DFT results

SnW2S6 (P3m1), -2% biaxial strain in the (0001) plane / r²SCAN+D3(BJ) (remark: doubtful: the gap is so narrow that the bands may be crossed or inverted) / calculated minimum direct energy gap 1.300 eV
MoW (Cmm2), +3% biaxial strain in the (001) plane / DFT (r2SCAN) / longest W–neighbour distance in the first coordination sphere 2.824 angstrom / out-of-plane strain ε_⊥ for the (001) orientation -2.517 %
Cr2V5Zr (I4/mmm) / DFT (LDA) / density of states within about 0.2 eV of the Fermi energy 1.634 states/eV per atom
InCdLiSe3 (Cm) / DFT-PBEsol (remark: doubtful) / average ε_∞ 6.665 / isotropically averaged refractive index n(λ → ∞) 2.582
Cu3Rh2Mo3 (R32) / vdW-DF-cx / density of states within about 0.2 eV of the Fermi energy 0.773 states/eV per atom
MoTiW2Se8 (P3m1) / SCAN+rVV10 (remark: doubtful: it includes the strain energy of another functional's geometry) / enthalpy of formation -0.70 eV per atom
HfTaNbN3 (P3m1) / DFT (LDA) / density of states within about 0.2 eV of the Fermi energy 0.414 states/eV per atom
SeOH2 (Pca21) / r²SCAN+D3(BJ) / CBM effective mass 0.45 m₀
zircon-type YbAsO4, +1.5% uniaxial strain along [001] / HSE12 (remark: 4f levels left out) / calculated energy gap 6.46 eV
YbNaO2 (R-3m) / MACE-MPA-0 (machine-learned potential) / atomic volume 14.5 Å^3/atom
Pb2STe (I-42d) / DFT-PBEsol (remark: doubtful) / orientationally averaged effective hole mass (harmonic average) 0.560 m₀
C7H5Br2NO2 (P-1), at 1.5 GPa / B3LYP / calculated energy gap 4.03 eV
AgC4P3 (Ima2) / LMBJ / calculated minimum direct energy gap 0.416 eV
Pd5Ti3 (P4/mmm), at 10 GPa / DFT (r2SCAN) / density of states within about 0.2 eV of the Fermi energy 0.600 states/eV per atom
Ru2PtAgAl6 (Amm2) / r²SCAN+rVV10 / density of states within about 0.2 eV of the Fermi energy 0.130 states/eV per atom
MoNb2Ge2 (P4/mbm) / PET-OMAD-S (machine-learned potential) / K_0 185 GPa
Al2Ag3Sr (P6/mmm) / hybrid DFT (HSE06) / atomic volume 21.0 Å^3/atom
CuAg2PO4 (P1), -0.8% uniaxial strain along [001] / ωB97X / calculated minimum direct energy gap 7.134 eV
Cu3Au-type InNi3 / PBEsol+DMFT / largest lasting magnetic moment of any d shell in the paramagnetic regime 0.200 Bohr magnetons / largest instantaneous d-shell magnetic moment 1.000 Bohr magnetons / quasiparticle mass renormalization 1.904
C4H21NO6 (P21/m), at 2 GPa / r²SCAN+D4 / calculated energy gap 5.29 eV
Pd6SbTe2 (I4mm) / r²SCAN+rVV10 / atomic volume 18.8 Å^3/atom
GaTlLi2Se4 (Ama2) / DFT-PBEsol / atomic volume 24.8 Å^3/atom
PtVTi2N (P4/mmm) / rVV10 / atomic volume 13.4 Å^3/atom
Ga4V5 (I4/mmm), +2.25% biaxial strain in the (001) plane / MACE-MPA-0 (machine-learned potential) / atomic volume 14.4 Å^3/atom